Relaxed structures from a DFT study of Cu on Ga's site at the threading mixed (a+c) dislocation in GaN (P63mc)

They can include metastable forms and reference structures, such as a clean host or a free molecule. Learned potentials proposed many of the starting structures, and made any amorphous part.

The defect in the dipole's cell (CuGa335N336), relaxed in r2SCAN:
672
Lattice="19.2073 -19.3712 2.4399 18.9034 19.3712 -3.2153 0 0 10.3674" pbc="T T T"
N 16.953 11.996 -1.867
N 21.712 9.214 -1.769
N 20.17 11.984 -1.756
N 23.338 11.994 -1.79
N 15.477 14.845 -1.814
N 18.727 14.768 -1.661
Ga 13.677 10.168 -1.552
N 21.921 14.762 -1.637
Ga 28.062 7.433 -1.492
Ga 26.457 10.157 -1.365
N 20.628 17.535 -1.437
N 17.452 17.572 -1.45
Ga 16.893 10.12 -1.275
Ga 15.337 12.95 -1.32
Ga 24.92 7.425 -1.184
Ga 23.302 10.158 -1.173
Ga 24.94 12.913 -1.184
Ga 26.637 4.723 -1.096
Ga 18.549 7.351 -1.135
Ga 21.762 7.388 -1.075
Ga 20.116 10.133 -1.145
Ga 18.573 12.899 -1.129
Ga 21.775 12.907 -1.089
Ga 17.153 15.7 -1.005
Ga 20.342 4.613 -0.902
Ga 23.523 4.647 -0.921
Ga 20.359 15.672 -0.941
Ga 28.602 2.085 -0.759
Ga 25.466 1.911 -0.671
Ga 19.082 18.452 -0.721
Ga 35.329 0.98 -0.646
Ga 32.183 1.298 -0.618
Ga 19.145 1.823 -0.615
Ga 22.307 1.865 -0.618
Ga 30.317 -0.509 -0.478
N 32.578 4.83 -0.48
Ga 21.063 -0.927 -0.287
Ga 24.224 -0.89 -0.309
Ga 27.366 -0.809 -0.322
N 7.077 4.641 -0.284
Ga 34.135 3.797 -0.161
Ga 12.851 0.538 -0.125
N 10.351 4.576 -0.114
N 8.86 7.397 -0.065
Ga 26.216 -3.632 0.03
Ga 9.881 0.841 0.029
Ga 3.565 0.919 0.044
Ga 6.73 0.912 0.035
N 31.308 -4.39 0.119
N 10.522 10.209 0.098
Ga 29.49 -3.548 0.247
N 12.118 7.326 0.219
Ga 16.794 -3.799 0.316
Ga 5.44 3.696 0.257
Ga 8.651 3.664 0.328
N 13.714 4.41 0.403
N 29.639 4.747 0.373
Ga 7.208 6.469 0.45
N 27.998 7.451 0.448
N 13.721 10.182 0.421
Ga 11.925 3.576 0.556
Ga 10.427 6.414 0.638
N 15.329 7.284 0.593
N 26.413 10.175 0.58
N 15.374 12.969 0.648
Ga 31.273 -6.286 0.725
N 12.201 -4.772 0.722
Cu 31.316 4.087 0.72
N 16.917 10.123 0.691
Ga 15.398 -6.587 0.827
N 26.625 4.689 0.844
N 18.568 7.331 0.828
N 24.903 7.414 0.762
N 20.117 10.134 0.812
N 23.282 10.165 0.777
N 18.573 12.916 0.831
N 24.896 12.942 0.765
N 10.641 -7.439 0.883
N 17.134 4.505 0.934
Ga 29.631 6.593 0.904
N 21.766 7.374 0.879
Ga 12.08 9.207 0.865
N 21.751 12.927 0.865
N 33.478 -1.65 0.997
N 23.539 4.621 1.03
Ga 13.672 6.29 1.017
N 17.132 15.726 0.956
N 20.324 15.703 1.015
N 20.371 4.581 1.058
Ga 28.026 9.265 1.066
Ga 13.692 12.059 1.071
N 7.552 -7.393 1.239
Ga 13.845 -4.065 1.182
Ga 33.127 -3.529 1.242
N 28.635 1.994 1.182
Ga 15.275 9.176 1.189
N 19.041 18.493 1.233
Ga 12.275 -6.584 1.331
N 9.224 -4.667 1.265
N 35.359 1.029 1.313
N 32.239 1.345 1.324
N 19.173 1.779 1.345
N 22.338 1.833 1.34
N 25.5 1.874 1.288
Ga 26.513 6.531 1.34
Ga 16.932 11.982 1.349
N 30.289 -0.513 1.444
N 16.015 1.634 1.358
Ga 16.953 6.401 1.409
Ga 18.51 9.2 1.407
Ga 24.882 9.249 1.351
Ga 23.34 11.992 1.443
Ga 15.448 14.8 1.397
Ga 10.695 -9.241 1.501
N 6.159 -4.61 1.494
Ga 28.212 3.813 1.457
Ga 23.377 6.479 1.533
Ga 21.718 9.225 1.461
Ga 20.157 11.977 1.47
N 11.202 -1.986 1.562
N 24.248 -0.926 1.646
N 27.375 -0.859 1.627
Ga 15.616 3.506 1.597
Ga 20.193 6.451 1.557
Ga 18.701 14.745 1.56
Ga 21.902 14.746 1.591
N 8.057 -1.851 1.681
N 14.767 -1.365 1.706
N 17.908 -1.059 1.727
N 21.087 -0.966 1.67
Ga 35.139 -0.854 1.732
Ga 25.152 3.733 1.706
Ga 9.164 -6.505 1.779
Ga 10.829 -3.823 1.847
N 4.895 -1.834 1.756
N 12.834 0.568 1.805
Ga 18.818 3.652 1.753
Ga 22.007 3.698 1.782
N 34.103 3.875 1.785
Ga 17.427 17.535 1.774
Ga 20.6 17.512 1.79
N 23.036 -3.713 1.95
Ga 32.106 -0.565 1.878
N 19.877 -3.751 2.023
N 26.244 -3.676 1.992
N 3.592 0.942 1.999
N 6.755 0.939 1.99
N 9.896 0.882 1.981
Ga 27.158 1.023 2.01
Ga 30.372 1.546 2.027
N 23.066 -14.725 2.116
Ga 7.765 -3.709 2.132
Ga 17.674 0.828 2.11
Ga 20.811 0.909 2.088
Ga 23.974 0.949 2.061
Ga 33.856 2.014 2.102
N 19.894 -14.721 2.178
N 24.826 -11.968 2.248
N 21.624 -6.488 2.188
N 24.817 -6.46 2.173
N 29.516 -3.556 2.196
N 5.465 3.72 2.215
N 21.627 -11.981 2.261
N 23.268 -9.225 2.257
N 26.487 -9.196 2.319
N 28.058 -6.396 2.326
N 16.772 -3.882 2.253
Ga 4.629 -3.693 2.251
Ga 14.655 0.576 2.253
N 8.682 3.699 2.291
N 16.776 -14.656 2.359
N 18.47 -11.967 2.415
N 20.091 -9.247 2.352
N 18.474 -6.537 2.368
Ga 19.56 -1.885 2.444
Ga 22.721 -1.841 2.392
Ga 25.885 -1.795 2.39
Ga 29.058 -1.657 2.361
Ga 12.881 -1.404 2.406
Ga 9.705 -1.004 2.383
Ga 6.519 -0.931 2.447
N 7.23 6.489 2.41
Ga 19.604 -18.45 2.513
Ga 16.395 -2.035 2.534
Ga 3.345 -0.924 2.483
N 11.958 3.596 2.515
N 30.91 3.764 2.464
N 16.936 -9.251 2.608
N 10.462 6.431 2.605
Ga 21.47 -15.684 2.714
N 15.329 -11.922 2.725
N 31.34 -6.29 2.703
Ga 21.494 -4.624 2.691
Ga 24.672 -4.585 2.671
Ga 11.563 1.699 2.713
Ga 2.042 1.847 2.723
Ga 8.384 1.817 2.722
Ga 5.21 1.85 2.705
Ga 18.326 -15.675 2.819
Ga 23.219 -12.908 2.845
Ga 23.238 -7.372 2.843
N 15.338 -6.557 2.766
Ga 27.932 -4.493 2.8
Ga 32.595 4.689 2.793
N 29.532 6.551 2.84
N 12.116 9.2 2.838
Ga 20.056 -12.919 2.928
Ga 21.694 -10.154 2.931
Ga 24.873 -10.125 2.908
Ga 20.088 -7.411 2.946
Ga 26.444 -7.325 2.901
Ga 18.39 -4.684 2.857
Ga 7.096 4.614 2.937
Ga 28.084 -10.112 3.035
N 13.783 -9.234 3.002
N 13.726 -3.779 2.999
N 13.734 6.299 2.996
N 27.967 9.244 3.009
N 13.716 12.069 3.044
Ga 16.927 -12.882 3.149
Ga 18.548 -10.163 3.106
Ga 29.678 -7.27 3.139
Ga 10.357 4.532 3.098
N 12.197 -11.885 3.194
Ga 16.968 -7.438 3.228
N 33.114 -3.53 3.197
Ga 8.848 7.381 3.151
N 15.306 9.173 3.162
N 12.211 -6.526 3.27
Ga 15.318 -4.719 3.326
N 26.447 6.489 3.286
N 24.851 9.233 3.298
Ga 10.488 10.197 3.31
N 16.953 11.995 3.317
Ga 15.41 -10.14 3.432
N 10.634 -9.205 3.442
Ga 31.354 -4.42 3.352
N 28.066 3.737 3.389
N 16.979 6.38 3.375
Ga 12.078 7.301 3.429
N 18.524 9.195 3.369
N 21.71 9.215 3.415
N 20.169 11.985 3.427
N 23.337 11.995 3.393
N 15.479 14.844 3.369
N 15.542 3.52 3.531
N 20.181 6.427 3.514
N 23.338 6.448 3.484
N 18.727 14.768 3.522
N 21.921 14.762 3.546
Ga 13.82 -12.815 3.554
Ga 13.757 4.42 3.642
Ga 29.639 4.776 3.551
Ga 13.676 10.168 3.631
Ga 13.838 -7.442 3.664
N 9.103 -6.463 3.723
N 35.105 -0.815 3.685
N 18.77 3.621 3.711
N 21.947 3.654 3.736
N 25.064 3.679 3.653
Ga 28.037 7.459 3.702
N 20.629 17.535 3.747
N 17.452 17.571 3.733
N 10.734 -3.739 3.783
N 32.078 -0.562 3.816
Ga 15.295 7.292 3.803
Ga 26.449 10.165 3.819
Ga 12.267 -10.104 3.864
Ga 16.892 10.12 3.909
Ga 15.337 12.949 3.864
Ga 12.349 -4.726 3.968
N 20.757 0.86 4.042
N 23.911 0.895 4.017
N 27.092 0.972 3.971
N 30.304 1.397 3.979
N 33.843 2.09 4.05
Ga 18.547 7.351 4.048
Ga 24.91 7.427 3.999
Ga 20.114 10.134 4.039
Ga 23.299 10.16 4.011
Ga 24.938 12.916 4
Ga 10.707 -7.415 4.127
N 7.699 -3.66 4.078
N 17.625 0.788 4.06
Ga 17.085 4.556 4.147
Ga 26.603 4.719 4.098
Ga 21.757 7.389 4.108
Ga 18.573 12.899 4.055
Ga 21.774 12.907 4.095
N 4.579 -3.655 4.203
Ga 33.46 -1.727 4.211
N 14.619 0.549 4.186
Ga 17.153 15.699 4.179
Ga 20.358 15.672 4.242
N 22.669 -1.893 4.346
N 25.836 -1.849 4.345
N 28.978 -1.748 4.316
N 12.826 -1.328 4.343
N 9.646 -0.952 4.343
Ga 20.336 4.613 4.281
Ga 23.507 4.648 4.264
N 19.508 -1.939 4.399
N 3.296 -0.884 4.437
N 6.462 -0.885 4.403
Ga 28.587 2.097 4.422
N 19.629 -18.42 4.469
Ga 7.578 -7.39 4.478
Ga 9.253 -4.691 4.509
N 16.392 -2.114 4.485
Ga 35.338 0.974 4.541
Ga 25.462 1.91 4.51
Ga 19.082 18.452 4.463
N 21.445 -4.664 4.644
N 24.644 -4.619 4.631
Ga 32.218 1.254 4.569
Ga 15.99 1.711 4.58
Ga 19.144 1.822 4.569
Ga 22.305 1.864 4.566
N 21.486 -15.66 4.667
Ga 6.152 -4.625 4.729
Ga 30.316 -0.498 4.698
N 11.501 1.782 4.672
N 1.996 1.887 4.677
N 5.167 1.89 4.66
N 8.344 1.865 4.679
N 32.527 4.752 4.739
N 18.326 -15.64 4.77
N 23.229 -12.891 4.8
N 23.219 -7.387 4.798
N 18.314 -4.741 4.802
N 27.922 -4.543 4.771
Ga 11.149 -2.071 4.795
N 20.049 -12.902 4.878
N 21.681 -10.151 4.882
N 24.88 -10.122 4.866
N 20.044 -7.43 4.894
N 26.448 -7.341 4.865
Ga 8.025 -1.883 4.907
Ga 14.737 -1.284 4.944
Ga 17.887 -0.998 4.949
Ga 21.062 -0.928 4.897
Ga 24.223 -0.891 4.874
Ga 27.363 -0.811 4.862
N 7.077 4.641 4.899
N 28.108 -10.112 5.001
Ga 4.865 -1.855 4.983
Ga 34.158 3.786 5.011
N 16.898 -12.859 5.092
N 18.513 -10.162 5.051
N 29.714 -7.287 5.112
Ga 12.851 0.538 5.059
N 10.351 4.576 5.07
N 8.86 7.397 5.119
Ga 18.092 -17.505 5.227
N 16.899 -7.471 5.171
Ga 23.012 -3.68 5.177
Ga 26.215 -3.633 5.214
Ga 9.881 0.841 5.213
Ga 3.566 0.919 5.228
Ga 6.731 0.912 5.219
Ga 23.099 -14.752 5.344
N 15.202 -4.811 5.263
N 31.307 -4.39 5.301
Ga 19.863 -3.713 5.255
N 10.522 10.209 5.282
Ga 19.941 -14.756 5.411
N 15.351 -10.16 5.374
Ga 21.623 -6.463 5.42
Ga 24.8 -6.432 5.399
Ga 29.491 -3.548 5.431
Ga 5.44 3.696 5.441
N 12.117 7.326 5.403
N 13.741 -12.838 5.508
Ga 21.655 -11.992 5.494
Ga 24.835 -11.978 5.473
Ga 23.273 -9.216 5.487
Ga 26.473 -9.191 5.541
Ga 28.023 -6.375 5.544
Ga 16.793 -3.8 5.5
Ga 8.651 3.664 5.512
N 29.55 4.8 5.478
Ga 16.831 -14.705 5.594
Ga 20.116 -9.24 5.588
N 13.764 -7.477 5.604
Ga 18.494 -6.512 5.609
N 13.713 4.41 5.586
Ga 7.208 6.469 5.634
N 27.989 7.466 5.644
N 13.721 10.182 5.605
Ga 18.517 -11.989 5.653
Ga 11.925 3.576 5.74
N 12.197 -10.129 5.804
Ga 16.979 -9.27 5.849
Ga 10.426 6.414 5.822
N 15.329 7.284 5.777
N 26.408 10.181 5.764
N 15.374 12.97 5.832
Ga 31.273 -6.286 5.908
N 12.201 -4.77 5.906
Ga 31.185 4.045 5.875
N 24.894 7.418 5.944
N 16.917 10.124 5.875
N 24.895 12.945 5.949
Ga 15.387 -11.978 5.966
Ga 15.397 -6.587 6.011
N 26.602 4.69 6.041
N 18.567 7.331 6.012
Ga 12.08 9.207 6.049
N 20.116 10.135 5.996
N 23.279 10.166 5.961
N 18.572 12.917 6.015
N 21.75 12.928 6.049
N 10.64 -7.434 6.066
N 17.133 4.505 6.118
Ga 29.616 6.6 6.098
N 21.762 7.375 6.063
N 17.132 15.727 6.14
Ga 13.842 -9.267 6.246
N 33.48 -1.654 6.175
N 20.367 4.581 6.242
N 23.528 4.622 6.216
Ga 13.672 6.29 6.201
N 20.324 15.703 6.199
Ga 28.021 9.275 6.256
Ga 13.693 12.059 6.254
Ga 12.263 -11.921 6.438
N 7.549 -7.387 6.421
N 9.224 -4.665 6.449
Ga 13.845 -4.063 6.366
Ga 33.128 -3.533 6.427
N 28.641 2.026 6.376
Ga 15.275 9.176 6.373
N 19.042 18.493 6.416
Ga 12.274 -6.583 6.514
N 35.355 1.029 6.498
N 32.239 1.334 6.5
N 16.015 1.634 6.542
N 19.172 1.779 6.528
N 22.337 1.833 6.523
N 25.498 1.875 6.469
Ga 26.503 6.537 6.523
Ga 24.879 9.251 6.535
Ga 16.932 11.983 6.533
N 30.294 -0.528 6.621
Ga 28.211 3.856 6.646
Ga 16.952 6.401 6.592
Ga 18.509 9.2 6.591
Ga 21.717 9.226 6.645
Ga 23.339 11.993 6.627
Ga 15.447 14.802 6.581
Ga 10.689 -9.235 6.684
N 6.158 -4.608 6.678
N 11.202 -1.985 6.746
Ga 20.191 6.451 6.741
Ga 23.373 6.481 6.719
Ga 20.156 11.978 6.653
Ga 18.701 14.746 6.744
N 24.248 -0.925 6.829
N 27.379 -0.852 6.812
Ga 15.616 3.506 6.781
Ga 21.901 14.747 6.775
N 4.894 -1.833 6.939
N 8.057 -1.85 6.864
N 14.766 -1.366 6.89
N 17.907 -1.06 6.911
N 21.086 -0.967 6.854
Ga 35.14 -0.854 6.917
Ga 18.816 3.651 6.937
Ga 25.14 3.733 6.89
N 34.146 3.87 6.942
Ga 9.162 -6.502 6.963
Ga 10.829 -3.822 7.031
N 12.834 0.568 6.989
Ga 22.001 3.698 6.967
Ga 17.428 17.536 6.958
Ga 20.6 17.513 6.974
N 23.036 -3.713 7.134
Ga 32.114 -0.582 7.07
N 18.045 -17.457 7.181
N 19.876 -3.752 7.206
N 26.245 -3.673 7.176
N 3.592 0.942 7.183
N 6.756 0.939 7.173
N 9.896 0.882 7.164
Ga 23.973 0.949 7.245
Ga 27.156 1.032 7.191
Ga 30.359 1.467 7.217
N 23.066 -14.725 7.299
Ga 7.764 -3.708 7.316
Ga 17.674 0.827 7.294
Ga 20.811 0.908 7.272
Ga 33.847 2.02 7.292
N 19.895 -14.721 7.361
N 21.627 -11.98 7.445
N 24.826 -11.968 7.431
N 23.268 -9.225 7.441
N 21.623 -6.488 7.372
N 24.817 -6.459 7.357
N 16.772 -3.884 7.438
Ga 4.628 -3.692 7.435
N 29.515 -3.557 7.378
Ga 14.655 0.576 7.436
N 5.467 3.72 7.399
N 16.776 -14.654 7.536
N 20.091 -9.247 7.535
N 26.486 -9.196 7.503
N 28.058 -6.396 7.509
N 8.683 3.699 7.474
N 18.469 -11.968 7.598
N 18.472 -6.54 7.553
Ga 19.559 -1.886 7.628
Ga 22.721 -1.842 7.576
Ga 25.886 -1.791 7.574
Ga 29.055 -1.663 7.55
Ga 12.88 -1.402 7.59
Ga 9.705 -1.003 7.567
Ga 6.519 -0.931 7.631
N 7.231 6.489 7.594
Ga 19.606 -18.451 7.697
Ga 16.394 -2.037 7.718
Ga 3.345 -0.924 7.666
N 11.958 3.596 7.698
N 31.102 3.731 7.69
N 16.932 -9.259 7.791
N 10.463 6.431 7.789
Ga 21.471 -15.684 7.897
N 15.324 -11.942 7.908
N 15.338 -6.56 7.95
N 31.34 -6.29 7.886
Ga 21.494 -4.624 7.875
Ga 24.672 -4.584 7.855
Ga 11.563 1.699 7.897
Ga 2.042 1.847 7.907
Ga 8.384 1.818 7.905
Ga 5.21 1.85 7.889
Ga 18.329 -15.674 8.001
Ga 23.22 -12.908 8.029
Ga 23.238 -7.372 8.026
Ga 18.389 -4.685 8.041
Ga 27.931 -4.494 7.984
Ga 32.703 4.702 7.997
N 29.567 6.499 8.044
N 12.116 9.199 8.022
Ga 20.057 -12.919 8.111
Ga 21.695 -10.154 8.115
Ga 24.873 -10.125 8.092
Ga 20.088 -7.411 8.13
Ga 26.444 -7.325 8.084
Ga 7.097 4.614 8.121
Ga 28.084 -10.112 8.218
N 13.782 -9.24 8.186
N 13.726 -3.78 8.184
N 13.735 6.299 8.179
N 27.977 9.23 8.196
N 13.716 12.069 8.228
Ga 16.932 -12.886 8.337
Ga 18.549 -10.164 8.29
Ga 29.678 -7.27 8.322
Ga 10.358 4.532 8.282
Ga 8.849 7.381 8.335
N 15.307 9.173 8.346
N 12.19 -11.893 8.376
Ga 16.966 -7.443 8.412
N 33.114 -3.529 8.381
N 12.212 -6.527 8.454
Ga 15.317 -4.722 8.509
Ga 31.359 -4.421 8.539
N 26.456 6.489 8.465
N 24.854 9.231 8.481
Ga 10.488 10.197 8.493
Ga 15.408 -10.149 8.615
N 10.634 -9.206 8.625
N 28.156 3.777 8.605
N 16.98 6.38 8.559
Ga 12.079 7.301 8.612
N 18.525 9.195 8.553
Ga 13.816 -12.812 8.732
N 15.543 3.52 8.715
N 20.184 6.427 8.698
N 23.345 6.448 8.669
Ga 13.838 -7.446 8.848
N 25.091 3.683 8.837
Ga 13.759 4.421 8.826
Ga 29.812 4.701 8.759
N 9.103 -6.463 8.907
N 35.107 -0.813 8.869
N 18.774 3.621 8.895
N 21.958 3.656 8.921
Ga 12.265 -10.108 9.048
N 10.734 -3.739 8.966
N 32.083 -0.556 9.004
Ga 15.296 7.292 8.987
N 27.092 0.981 9.148
N 30.281 1.346 9.148
Ga 12.349 -4.728 9.151
N 17.626 0.788 9.244
N 20.758 0.861 9.225
N 23.913 0.898 9.201
N 33.836 2.095 9.238
Ga 10.708 -7.416 9.311
N 7.699 -3.66 9.262
Ga 17.088 4.556 9.331
N 4.579 -3.654 9.387
Ga 33.462 -1.716 9.402
N 14.619 0.549 9.369
N 22.671 -1.891 9.53
N 25.837 -1.846 9.528
N 28.977 -1.758 9.505
N 12.827 -1.327 9.526
N 9.646 -0.952 9.527
N 19.509 -1.938 9.582
N 3.296 -0.883 9.621
N 6.462 -0.885 9.587
N 19.629 -18.421 9.653
Ga 7.576 -7.387 9.663
Ga 9.253 -4.69 9.692
N 16.392 -2.113 9.669
N 21.446 -4.663 9.827
N 24.645 -4.618 9.815
Ga 15.99 1.711 9.764
N 5.167 1.89 9.844
N 21.491 -15.66 9.85
Ga 6.152 -4.623 9.913
N 11.501 1.782 9.856
N 1.995 1.888 9.86
N 8.344 1.865 9.862
N 18.341 -15.642 9.95
N 23.231 -12.891 9.984
N 24.88 -10.122 10.05
N 23.22 -7.386 9.981
N 26.448 -7.341 10.048
N 18.315 -4.739 9.986
N 27.921 -4.545 9.955
Ga 11.15 -2.072 9.979
N 20.053 -12.901 10.061
N 21.682 -10.151 10.066
N 20.046 -7.429 10.078
Ga 8.025 -1.883 10.091
Ga 14.737 -1.283 10.128
Ga 17.887 -0.997 10.133
N 18.517 -10.16 10.234
N 28.108 -10.112 10.184
Ga 4.865 -1.855 10.167
N 16.908 -12.858 10.278
N 29.714 -7.287 10.296
Ga 18.091 -17.505 10.411
N 16.901 -7.468 10.354
N 15.202 -4.811 10.447
Ga 19.864 -3.711 10.439
Ga 23.013 -3.679 10.361
Ga 23.102 -14.752 10.528
Ga 19.949 -14.756 10.595
N 15.358 -10.154 10.555
Ga 21.624 -6.462 10.604
Ga 24.801 -6.431 10.583
N 13.763 -12.829 10.662
Ga 21.658 -11.991 10.678
Ga 24.836 -11.977 10.657
Ga 23.274 -9.216 10.671
Ga 26.473 -9.191 10.724
Ga 28.023 -6.376 10.728
Ga 16.855 -14.706 10.781
Ga 18.523 -11.986 10.838
Ga 20.119 -9.239 10.772
N 13.764 -7.478 10.788
Ga 18.496 -6.51 10.793
N 12.202 -10.138 10.987
Ga 16.984 -9.266 11.033
Ga 15.397 -11.969 11.15
Ga 13.844 -9.269 11.429
Ga 12.284 -11.934 11.62
N 18.042 -17.456 12.364
